Computed values

compound, symmetry, theory, average volume per atom [Å3/atom]
CaGa2As2, R-3m, r2SCAN+rVV10, 22.6